Simulation summary

DFT-r2SCAN run on Ga₂GeO₅ (space group Pnma, orthorhombic) finished: E_f = -1.95 eV per atom
r2SCAN+rVV10 run on PdH (space group Fm3̄m, cubic) finished: E_f = -0.08 eV per atom
r2SCAN+rVV10 run on Ni₂SiTe₄ (space group P2₁/m, monoclinic) finished: E_f = -0.17 eV per atom
DFT-r2SCAN run on MgZnS2 (space group I-42d) finished: E_f = -1.30 eV per atom
r2SCAN+rVV10 run on GaSnTaS₅ (space group P4/nmm, tetragonal) finished: E_f = -0.53 eV per atom
DFT-r2SCAN run on Y₄Fe₃CoB₄ (space group P4̄m2, tetragonal) finished: E_f = -0.33 eV per atom
DFT-r2SCAN run on SrZrN2 (space group P63/mmc) finished: E_f = -1.56 eV per atom
r2SCAN+rVV10 run on Mg₂HgO₃ (space group P3m1, trigonal) finished: E_f = -2.00 eV per atom
DFT-r2SCAN run on KTiCd5 (space group P-1) finished: E_f = -0.06 eV per atom
DFT-r2SCAN run on TiMn3C (space group P4/nmm) finished: E_f = -0.36 eV per atom
DFT-r2SCAN run on Zn₄MoN₄ (space group P4̄3m, cubic) finished: E_f = 0.15 eV per atom
r2SCAN+rVV10 run on B34O9S28 (space group R3) finished: E_f = -0.90 eV per atom
DFT-r2SCAN run on La₅Ga₂O₂ (space group Ima2, orthorhombic) finished: E_f = -1.65 eV per atom
DFT-r2SCAN run on BaTi₅GaN₂ (space group Cmcm, orthorhombic) finished: E_f = -1.04 eV per atom
DFT-r2SCAN run on Ti₂Al₂C₃O (space group P3̄m1, trigonal) finished: E_f = -1.08 eV per atom
DFT-r2SCAN run on TiFe2 (space group I4/mmm) finished: E_f = -0.12 eV per atom; vs expt.: TiFe2 (hexagonal, P63/mmc): formation enthalpy = -87.4 kJ/mol (298 K)